At the r²SCAN level, Mg migration by the vacancy mechanism in Ti5Si3 (P63/mcm) (on Ti's site, paired with a vacancy of Ti) (remark: a structure wasn't relaxed in its final electronic state) shows a m_Mg at the TS of 0 Bohr magnetons, a saddle-point relaxation volume of 5.8 Å³, a shortest Mg-Si interatomic distance at the saddle point of 2.56 angstrom and a shortest Mg-Ti interatomic distance at the saddle point of 2.77 angstrom.